Simulation summary

compound, symmetry, case, method, remark, result
GaSb, F-43m, "Ga vacancy at the Ga core of the 30° Shockley partial, Burgers vector 1/6⟨112⟩, line along ⟨110⟩, glide plane (111), core structure: glide set, with its core atoms paired along the line, one defect per 17.3 Å of line", dielectric-dependent r2SCAN hybrid on r2SCAN geometries, "the same calculation in r2SCAN missed its lab check in Si; includes the potential of a charged line, which depends on the cell; an electronic state is unsure", "binding energy to the dislocation (positive = attractive) for a mid-gap Fermi level, charge state -1 at the core and -3 in the bulk 1.03 eV"
"Si dangling bond (two C, one N back bonds) with the Si exchanged for B, near the nitrided SiO₂–4H-SiC(112̄0) interface", -, "depth 0.7 Å in 4H-SiC, interface 1", HISS, one site in one model; not checked against measurements, passivation reaction energy (negative if exothermic) exchanging atoms with α-rhombohedral B and Si (Fermi level at mid-gap of 4H-SiC) -0.31 eV
hydroxylated (101) face of α-cristobalite SiO₂ with 4.9 OH nm⁻² present as single silanols, -, "band of the antisymmetric N-C stretch of CH3 bonded to N (2 modes per cell) at the reacting site after the step Hf-O-H* + Hf(NMe2)4 → Hf-O-Hf(NMe2)3* + HNMe2 (earlier: HfCl4 binds at O-H and loses Cl as HCl, then H2O replaces the grafted group's Cl with OH, releasing HCl (three times)), cell covering 1.6 square nanometres", r2SCAN+rVV10, not checked against measurements; the product may have lower forms, IR intensity per cell with the field normal to the surface 16 km/mol
zinc blende AlN co-doped with 4.17% Be and 4.17% Sn on the cation sites, -, "cell and ions relaxed to zero stress, single Al₄₄Be₂Sn₂N₄₈ SQS cell", r2SCAN+rVV10, -, mean Bader charge on Al atoms 2.49 e; mean Bader charge on Sn atoms 1.99 e; mean Bader charge on Be atoms 1.73 e; mean Bader charge on N atoms -2.44 e
a single Mo adatom on Ta(110) with Mn in a quarter of its top layer, -, -, r2SCAN+rVV10, not checked against measurements; the clean slab's structure differs between functionals; the added element's arrangement is assumed, minimum activation energy for surface diffusion by hopping 1.292 eV; adatom–substrate atom exchange barrier 0.814 eV
gaseous MnO2, -, name: manganese dioxide, binary-encounter-Bethe (BEB) theory on Hartree-Fock orbitals with an ωB97M-V threshold, not checked against measurements; its ionization threshold is unsure, ionization rate constant Kiz for Maxwellian electrons at Te = 2 eV 9.5e-17 m³/s; ionization rate constant Kiz for Maxwellian electrons at Te = 3 eV 8.1e-16 m³/s; ionization rate constant Kiz for Maxwellian electrons at Te = 5 eV 5.6e-15 m³/s; ionization rate constant Kiz for Maxwellian electrons at Te = 10 eV 3.2e-14 m³/s
diamond(111) surface whose top C atoms each carry one H, -, "ordered monolayer of the alkene C14H28 (C-H* + R-CH=CH2 → C-CH2CH2R*, R = dodecyl), packing density 3.65 molecules/nm², 1 per supercell", optB88-vdW on rev-vdW-DF2 geometries, this kind of calculation missed its lab check; such changes were mostly too negative, "ΔWF upon coating (vacuum-level offset, band bending not included) -0.37 eV"
SiIOCH(CH₃)₂* dissociation to CH₃CH(CH₃)O* and SiI* on the silicon-terminated (021) surface of C49-phase TiSi₂ (a < c < b setting), -, -, RPBE//rev-vdW-DF2, not checked against measurements, reaction energy for separately adsorbed reactants and products -0.49 eV
Ni_i in amorphous La₂O₃, -, mean over the most stable site of each cell, HSE06 on r2SCAN geometries, not checked against measurements; a learned potential made the glass; charge or spin leaves the guest in some cells, trap level Et − Ev (+/0) 3.42 eV
H loss from adsorbed Co(CH₂CHCH₂)(CO)₃ to give Co(CH₂CHCH)(CO)₃* and H* on Co/Si-terminated CoSi(100) with 20.5 atoms/nm² of predeposited Co, -, 1.56 nm² of surface per periodic cell, optB88-vdW//rev-vdW-DF2, the same calculation in rev-vdW-DF2 missed its lab check on clean surfaces' barriers; the clean surface was searched harder than the layer; DFT didn't follow the whole path; the clean surface's value is doubtful; it binds differently on the clean surface, "ΔΔE_TS (covered − clean, each vs. gas phase) -1.53 eV"
Si, -, "complex of a substitutional gold atom and a substitutional nitrogen atom (Au(Si)–N(Si)), overall spin moment 1 μB when the defect charge is +1, 2 μB when it is 0", DD-r2SCAN, the spin is unsure; such values missed their lab check, "vertical PL energy, conduction band electron captured by the defect at q = +1 0.87 eV; vertical photoionization energy for electron emission from charge state 0 1.08 eV; vertical emission energy for radiative capture of a hole by the defect in charge state 0 0.07 eV; vertical optical ionization energy, hole to the valence band, initial charge state +1 0.28 eV"
gaseous Ni(CO)2(py), -, name: dicarbonyl(pyridine)nickel, binary-encounter-Bethe (BEB) theory on G0W0 levels//ωB97X-D3(BJ), not checked against measurements, peak value of the total electron ionisation cross-section Q_ion 24.2 Å²; electron energy E_max at peak ionization cross section 88 eV
scission by HF(aq) with HCl(aq) of the Si–N bond in the Si(NH₂)₂(OH)-N(SiH₃)₂ cluster model of SiN_x, -, "1 M pre-complexed etchant, +3 explicit H2O, associative route", PBE0-D3(BJ)/SMD//B3LYP-D4, "this method missed its lab check; in ωB97M-V/SMD it lies below a neighboring minimum, so is no barrier from that side", "TS2 free energy referenced to the free reactants (H-transfer step, T = 25 °C) -47.2 kJ/mol; ΔG(isolated reactants → H-transfer TS4) at 25 °C -70.4 kJ/mol"
In_i in amorphous Ru₈₀P₂₀, -, "initially placed in the largest voids and relaxed, averaged over sites", PBEsol on r2SCAN geometries, not checked against measurements; a learned potential made the glass, dissolution energy relative to bulk In 1.29 eV
zinc-blende InP, F-43m, "Si on P's site, charge 0, spin 1/2, about Cs symmetry, nucleus: In with 4 P at 2.56 to 2.57 Å, 6.47 Å from the atom with the most spin, mean of 2 alike", PBEsol on HSE06 geometries, sensitive to the k-mesh, local spin population from Voronoi analysis 0.007 electrons
surface reaction CH₂CN_ads → CH₂_ads + CN_ads at the Hf/N-terminated (100) surface of HfN, -, -, rev-vdW-DF2, this method missed its lab check, Ea from the adsorbed reactant 1.57 eV